First-principles data

1. RbFeAlF7 (P4mm, #99): r²SCAN maximum local magnetic moment 3.95 μ_B, net magnetization 0.00 T, energy of the lowest non-ferromagnetic order relative to the ferromagnetic state -181 meV per magnetic atom
2. Cs2CrI4Br (I4mm): r²SCAN+U (remark: the magnetic order is undecided) maximum local magnetic moment 2.95 μ_B, net magnetization 0.00 T, energy of the lowest non-ferromagnetic order relative to the ferromagnetic state -1 meV per magnetic atom
3. Cu2Cr4Te3Se3 (P31m, #157): r²SCAN+rVV10 maximum local magnetic moment 3.61 μ_B, net magnetization 0.68 T, absolute DOS spin polarization at E_F 100 %, energy of the lowest non-ferromagnetic order relative to the ferromagnetic state 26 meV per magnetic atom
4. Cs4Fe3RuO8 (P-4): r²SCAN maximum local magnetic moment 3.50 μ_B, net magnetization 0.00 T
5. PrMn2Sb3O12 (P3, #143): r²SCAN (remark: 4f moments left out; the magnetic order is undecided) maximum local magnetic moment 4.17 μ_B, net magnetization 0.10 T, energy of the lowest non-ferromagnetic order relative to the ferromagnetic state -6 meV per magnetic atom
6. KMo2OF5 (I222, #23): r²SCAN maximum local magnetic moment 1.36 μ_B, net magnetization 0.00 T, energy of the lowest non-ferromagnetic order relative to the ferromagnetic state -276 meV per magnetic atom
7. K4ZnCrSe4 (Cmme): PBE maximum local magnetic moment 3.28 μ_B, net magnetization 0.00 T, energy of the lowest non-ferromagnetic order relative to the ferromagnetic state -119 meV per magnetic atom
8. ReCoBe4 (F-43m): PBE maximum local magnetic moment 0.88 μ_B, net magnetization 0.24 T, absolute DOS spin polarization at E_F 7 %, energy of the lowest non-ferromagnetic order relative to the ferromagnetic state 29 meV per magnetic atom
9. MgCr3O4 (P-43n, #218): HSE06 maximum local magnetic moment 2.90 μ_B, net magnetization 0.00 T, energy of the lowest non-ferromagnetic order relative to the ferromagnetic state -351 meV per magnetic atom
10. CoWOF6 (Cmc21, #36): PBE maximum local magnetic moment 2.54 μ_B, net magnetization 0.00 T, energy of the lowest non-ferromagnetic order relative to the ferromagnetic state -2 meV per magnetic atom
11. Th2IrCl2 (P-3m1, #164): HSE06+D3 maximum local magnetic moment 0.10 μ_B, net magnetization 0.06 T
12. MnSe (P-3m1, #164): r²SCAN+rVV10 maximum local magnetic moment 4.19 μ_B, net magnetization 0.00 T, energy of the lowest non-ferromagnetic order relative to the ferromagnetic state -139.2 meV per magnetic atom
13. TcP2O7 (Pa-3): r²SCAN maximum local magnetic moment 1.68 μ_B, net magnetization 0.00 T, energy of the lowest non-ferromagnetic order relative to the ferromagnetic state -8 meV per magnetic atom
14. Sm2MnFeO6 (P21/c, #14): r²SCAN (remark: 4f moments left out; the magnetic order is undecided) maximum local magnetic moment 3.76 μ_B, net magnetization 0.00 T, energy of the lowest non-ferromagnetic order relative to the ferromagnetic state -121 meV per magnetic atom
15. Fe2Mo2O5F3 (Amm2, #38): r²SCAN+U maximum local magnetic moment 3.35 μ_B, net magnetization 0.00 T, energy of the lowest non-ferromagnetic order relative to the ferromagnetic state -31 meV per magnetic atom
16. K4MgFeSe4 (I222, #23): r²SCAN maximum local magnetic moment 3.36 μ_B, net magnetization 0.00 T, energy of the lowest non-ferromagnetic order relative to the ferromagnetic state -1 meV per magnetic atom